Simulation summary

| Crystal | Symmetry | experiment | Theory | E_form [eV per atom] |
|---|---|---|---|---|
| NbCu₄ | P2/m, #10 | - | r2SCAN | 0.00 |
| Zn₂OSe | P2₁, #4 | - | r2SCAN+rVV10 | -1.20 |
| PtMoO₅ | P2₁/c, #14 | - | r2SCAN+rVV10 | -1.43 |
| LaMnNi₂ | Cmcm, #63 | - | r2SCAN | -0.21 |
| PbTiO₂ | I4̄m2, #119 | - | r2SCAN+U+rVV10 | -2.10 |
| CsTe3I | P2 | - | r2SCAN | -0.65 |
| NiW₂O₇ | P2/c, #13 | - | r2SCAN+U+rVV10 | -2.01 |
| LaBiSnS5 | P21/m | - | r2SCAN+rVV10 | -1.09 |
| In₂IrO₅ | P2/m, #10 | - | r2SCAN | -1.37 |
| Ag₃ScO₃ | P3̄m1, #164 | - | r2SCAN | -1.45 |
| CaSiO₂ | P1̄, #2 | - | r2SCAN | -2.81 |
| Ti₃VCrMnC | F4̄3m, #216 | - | r2SCAN | -0.31 |
| Ba₄Ti₃TaO₁₂ | P4/mmm, #123 | - | r2SCAN | -3.37 |
| BaBiS₂F | Aem2, #39 | - | r2SCAN+rVV10 | -2.01 |
| CaLaYPo₄ | Cm, #8 | - | r2SCAN+rVV10 | -1.47 |
| ZnCo3Fe8O16 | R3m | - | r2SCAN+U | -1.62 |
| Y3MgSn2 | P21/m | - | r2SCAN | -0.68 |
| Ge₂Se₅ | C2/c, #15 | - | r2SCAN+rVV10 | -0.22 |
| rocksalt CrN | Fm3̄m, #225 | formation enthalpy -28.3 kcal/mol (298 K) | r2SCAN | -0.86 |
| AuGaHfO₃ | P2₁/c, #14 | - | r2SCAN | -2.43 |
| ScSbS₃ | C2/m, #12 | - | r2SCAN+rVV10 | -1.23 |
| Ba₃(AsO₄)₂ | R3̄m, #166 | formation enthalpy -3421.7 kJ/mol (298.15 K) | HSE06 | -2.38 |
| Ba₃MgO₄ | P4/nmm, #129 | - | r2SCAN | -2.78 |
| Ra₂LaMoO₆ | C2/m, #12 | - | HSE06 | -2.71 |